PtPd5Ge2Si (Pm), +2% uniaxial strain along [100] by PBE => density of states within about 0.2 eV of the Fermi energy 0.223 states/eV per atom, strain energy per atom 1.218 meV atom⁻¹, uniaxial normal stress (compression negative) 1.313 GPa
IrPdGeSi (Pm), -2.4% biaxial strain in the (100) plane by LDA => density of states within about 0.2 eV of the Fermi energy 0.233 states/eV per atom, direction-averaged in-plane stress σip (positive for tension) -7.480 GPa
Se (C2/m), at 4.5 GPa by r2SCAN (remark: doubtful: the k-mesh, or the interpolation on it, may be too coarse) => density of states within about 0.2 eV of the Fermi energy 0.084 states/eV per atom
Co4Pd (Cmcm), -1.5% uniaxial strain along [100] by PBE => density of states within about 0.2 eV of the Fermi energy 0.846 states/eV per atom, spin polarization near the Fermi level -63.42 %, largest on-site spin moment 1.875 μB, strain energy per atom 1.490 meV atom⁻¹, uniaxial normal stress (compression negative) -3.006 GPa